First-principles data

PBE+D3(BJ) predicts that a (101̄0)-oriented slab of magnesium telluride (about 12 Å thick, with sulfur in place of the outermost tellurium) has an ionisation energy of 5.68 eV.

GGA-PBE gives Bi substituting for Se (next to 3 Cd and 1 Zn) in CdZnSSe (P3m1) (1 in 8) an a-axis length of 4.101 Å, a cell length c of 13.86 Å, a ⟨d⟩ from the doped site to its 4 NNs of 2.777 Å and a per-atom volume change ΔV/V_0 of 1.557 %.

GFN1-xTB (tight binding) gives ordered Si₀.₅Ge₀.₅C (Cm) an energy relative to the composition-weighted average of SiC and GeC in their P63mc forms of -81.17 meV per atom.

r2SCAN+D3(BJ) predicts that a freestanding sheet of HfSSe (Cm) (2L) has a theoretical bandgap energy of 1.05 eV.

GGA-PBEsol gives a (010) slab of TaVO₅ (P2₁/m) (film thickness 5.6 Å) a CBM depth below vacuum of 4.84 eV.

r²SCAN gives ordered AgBr₀.₂₅Cl₀.₇₅ (P4̄3m) an average high-frequency dielectric constant of 3.640, a n_avg (long-wavelength limit, mean over directions) of 1.908 and a Δn (n_e − n_o) of 0.000.

PW91 predicts that a (001) slab of indium (I4/mmm) (film thickness 18.3 Å) (remark: doubtful) has a density of electronic states g(E) within roughly 0.2 eV on either side of the Fermi level of 0.587 states/eV per atom.

LDA predicts that Nb-site W in Li₂TaNbO₆ (R3) (1 of 4 replaced) (remark: doubtful) has a total spin moment per cell of 0.305 μ_B and a maximum spin magnetic moment on a single atom of 0.132 μ_B.

r2SCAN+rVV10 gives a freestanding sheet of Nb₃WTe₆S₂ (remark: doubtful: it includes the strain energy of another functional's geometry) a ΔE_mix vs. isostructural 2D W₂Te₃S and 2D Nb₂Te₃S of -1.483 meV per atom.

LDA gives a freestanding sheet of rhombohedral bismuth selenide (layer number N = 1) a cleaving energy of 0.28 J/m².

GGA-PBEsol gives the (111) surface of Cu2O (Pn-3m) (7.3 Å film) a surface energy σ of 0.93 J/m².

r²SCAN gives a (112̄0) slab of ordered TiSe₀.₅S₀.₅ (P6̄m2) (film thickness 9.8 Å) a theoretical bandgap energy of 0.00 eV.